Q: What does PBE give for SnSiGe2 [R3m]?
A: The unit cell dimension a is 4.176 Å and the c is 20.53 Å.

Task: estimate the PBE result for the point defect Na_Ba in CaBaF4 [R-3m] (1 of 4 replaced).
Answer: unit cell dimension a 4.119 Å, c 20.45 Å, average bond length at the dopant site (8 nearest neighbors) 2.609 Å and change in average atomic volume -3.467 %

Q: What does revTPSS give for In4P3As [Amm2]?
A: The calculated band gap is 0.38 eV.

Task: estimate the PET-MAD-S 1.6 (machine-learned potential) result for VNbN2 [P-6].
Answer: c44 182.7 GPa, maximum zone-centre phonon frequency ω_max of the modelled cell 726.2 1/cm, Poisson's ratio ν_H in the Hill approximation 0.241, longitudinal wave velocity of the polycrystalline aggregate 8.916 km s⁻¹, speed of sound (shear waves, polycrystal) 5.207 km s⁻¹ and Debye characteristic temperature from elastic data 784.1 K

Task: estimate the MACE-MPA-0 (machine-learned potential) result for Sn2GeC3Si4 [Cm] (remark: doubtful: it relaxed to a cell whose proportions differ from the given one's by over 8%).
Answer: V/N 16.1 Å³ per atom

Task: estimate the r²SCAN result for Au4Th3 [R-3].
Answer: unit cell dimension a 13.80 Å and c 6.289 Å

Task: estimate the PBE result for the point defect W_V in MoVB4 [Pmmm] (1 of 4 replaced).
Answer: mean density of states in a window of roughly ±0.4 eV centred on E_F 0.465 states/eV per atom

Q: What does PBEsol give for SrAg4Sb2 [R-3m]?
A: The mean density of states in a window of roughly ±0.2 eV centred on E_F is 0.174 states/eV per atom.

Q: What does PET-OMat-S (machine-learned potential) give for the (100) surface of NbWSi4 [Cmmm] (9.1 Å film)?
A: The E_surf is 1.92 J/m².

Task: estimate the PBEsol result for AlInScN3 [P3m1].
Answer: V/N 10.7 Å³ per atom

Task: estimate the r²SCAN+rVV10 result for the point defect V_Mo[0] in MoWS2Te2 [P-6m2] (24 atoms per supercell, pure elements as reference) (remark: doubtful: it includes the strain energy of another functional's geometry).
Answer: formation enthalpy 2.81 eV

Q: What does PET-MAD-S 1.6 (machine-learned potential) give for the (11-20) surface of hexagonal CsMgCl3 [P63/mmc] (7.4 Å film)?
A: The E_surf is 0.19 J/m².

Task: estimate the PBEsol result for the point defect V_Si[0] (site 1 of 7) in Sn3Si7 [Cm] (Sn-rich limit, 30-atom supercell) (remark: doubtful).
Answer: formation enthalpy 1.51 eV

Q: What does LDA give for Si3Ge5 [P-43m]?
A: The shear modulus (VRH average) is 60.73 GPa, the E_VRH is 146.3 GPa, the enthalpy of mixing ΔH_mix with respect to pure Fd-3m silicon and Fd-3m germanium is 16.44 meV per atom, the Poisson's ratio ν_H in the Hill approximation is 0.205, the empirically predicted hardness H_V is 9.170 GPa and the longitudinal wave velocity of the polycrystalline aggregate is 6.065 km s⁻¹.

Task: estimate the PBE+D3(BJ) result for a two-dimensional crystal of diarsenic triselenide [R-3m] (3L).
Answer: ⟨d_NN⟩ 2.657 Å, geometric thickness (center to center of the outermost atoms) 24.61 Å and mean interlayer d-spacing 9.093 Å

Task: estimate the LAK result for the (11-20) Al2NP surface [P3m1] (film 6.9 angstroms in thickness).
Answer: valence band maximum below the vacuum level 5.58 eV